First-principles data

compound  space group  measured  functional  remark  result
V-Be compound V$_{2}$Be  #140  -  DFT (r2SCAN)  -  formation enthalpy -0.1 eV per atom
ZnSe(001)/Ag interface  -  Ag on ZnSe: Schottky barrier for electrons = 1.21 eV (300 K, n-type; average where reported values spread)  r²SCAN with HSE06 band edges  this method failed a lab check: a barrier's change between two contacts on one III–V crystal; this method failed a lab check: a barrier's change between two nitrides or other such compounds on Si or Ge  electron injection barrier 1.31 eV; hole injection barrier 0.978 eV